Compound, System, Method, Remark, "E(adsorbed products) − E(separated reactants), with the surface annealed [eV]"
clean Cu(111), "reaction Ru(C6H6)(chd) → C12H13Ru* + H* (by C-H scission; Ru(C6H6)(chd) = (benzene)(1,3-cyclohexadiene)ruthenium), 0.88 nm² supercell", RPBE//r²SCAN+rVV10, not checked against measurements, 1.37